DFT results

## ScOBr (Pmmn, No. 59)
HSE06+D3 results
E_f: -3.00 eV/atom

## NbIO6 (P21, No. 4)
r²SCAN+D4 results
E_f: -1.33 eV/atom

## Na2HfF6 (P-1, No. 2)
r2SCAN results
E_f: -3.65 eV/atom

## LaDyNi4 (F-43m, No. 216)
r2SCAN results
E_f: -0.32 eV/atom

## LiCuSe (P4/nmm, No. 129)
r2SCAN results
E_f: -0.72 eV/atom

## Zn2TeSe (P-4m2)
HSE06+D3 results
E_f: -0.66 eV/atom

## Y2ZrSe5 (Pnma)
r2SCAN results
E_f: -1.92 eV/atom

## CaBe2P2 (P-3m1)
r2SCAN results
E_f: -0.86 eV/atom

## CuBe2O2F (P63/mmc, No. 194)
r2SCAN results
E_f: -2.47 eV/atom

## HfTe2 (P63mc, No. 186)
r²SCAN+D4 results
E_f: -0.98 eV/atom

## C15 Laves phase BaPt2
r2SCAN results
E_f: -0.87 eV/atom

## SrSmAl4 (F-43m)
r2SCAN results
E_f: -0.40 eV/atom